Computed values

1. TaVP [Pnma]: r2SCAN elastic shear modulus 124 GPa, tensile modulus 319 GPa
2. Sc2OCl [P-3m1]: r2SCAN+rVV10 net magnetization 0.00 μB per atom